Computed values

Q: What does harmonic transition-state theory on RPBE//rev-vdW-DF2 give for the reaction Mo((CH3)3CN)2(N(CH3)2)2* → Mo((CH3)3CN)(N(CH3)2)2* + (CH3)3CN* on Mo(110) precovered with 9.1 NH per nm² (lateral cell area: 1.75 nm²) (remark: it may split as it lands; the layer rearranges into a higher form than its reference, and a lower one may exist; may be too fast, as any rise to the separated fragments isn't counted; the reactant is unbound in this method, so this means little)?
A: The log10 of the forward rate constant in s⁻¹ (200 °C) is -46.0, the log10 of the forward rate constant in s⁻¹ (300 °C) is -37.0 and the log10 of the forward rate constant in s⁻¹ (400 °C) is -30.7.

Q: What does harmonic transition-state theory on rev-vdW-DF2 give for the elementary step SiH$_{2}$CH$_{3}$* + * → SiHCH$_{3}$* + H* on Ru(0001) (remark: this method missed its lab check on barriers; a bond is so stretched that an adsorbate may be little more than its pieces)?
A: The log10 of the forward rate constant in s⁻¹ (200 °C) is 11.5, the log10 of the forward rate constant in s⁻¹ (300 °C) is 11.8, the log10 of the forward rate constant in s⁻¹ (400 °C) is 12.0 and the log10 of the backward rate constant in s⁻¹ (300 °C, per site at unit coverages) is 10.7.